Simulation summary

NaLiCr2F8 (Immm, No. 71), under biaxial strain of +2.4% in the (100) plane | DFT (PBEsol) (remark: doubtful) | harmonic average of the effective mass of holes over crystal directions: 6.164 mₑ
NaAlTe2 (I4/mcm), +1.5% uniaxial strain along [100] | DFT (PBE) (remark: doubtful) | harmonic average of the effective mass of holes over crystal directions: 0.730 mₑ
BaSrZr2O6 (Imm2, No. 44), pressure: 4 GPa | r2SCAN meta-GGA (remark: doubtful) | harmonic average of the effective mass of holes over crystal directions: 2.426 mₑ
tetragonal HfO2, under biaxial strain of +4.5% in the (001) plane | DFT (PBE) (remark: doubtful) | harmonic average of the effective mass of holes over crystal directions: 1.313 mₑ
Na2ZnSiO4 (Pc, No. 7), under biaxial strain of +2.4% in the (001) plane | r2SCAN meta-GGA (remark: doubtful) | harmonic average of the effective mass of holes over crystal directions: 4.516 mₑ
ZrGeO4 (Pmn2_1, No. 31), under biaxial strain of -1.5% in the (100) plane | AM05 | harmonic average of the effective mass of holes over crystal directions: 1.741 mₑ
Mg2CdZnSe4 (R-3m) | DFT (PBE) (remark: doubtful) | harmonic average of the effective mass of holes over crystal directions: 0.616 mₑ
Mg3Cd2O5 (Immm), +3% biaxial strain in the (001) plane | DFT-LDA | harmonic average of the effective mass of holes over crystal directions: 1.657 mₑ | energy relative to the unstrained structure: 16.45 meV per atom | mean biaxial stress (tension positive): 7.949 GPa
InAlO3 (R3c, No. 161) | DFT (PBEsol) | harmonic average of the effective mass of holes over crystal directions: 2.730 mₑ
PbSiN2 (P3m1, No. 156), under biaxial strain of -0.5% in the (0001) plane | PBE+rVV10L | harmonic average of the effective mass of holes over crystal directions: 0.415 mₑ
Pb3ZrTi2O9 (P4mm) | DFT-LDA | harmonic average of the effective mass of holes over crystal directions: 0.478 mₑ
PbZnSSe (P63mc) | rev-vdW-DF2 | harmonic average of the effective mass of holes over crystal directions: 0.511 mₑ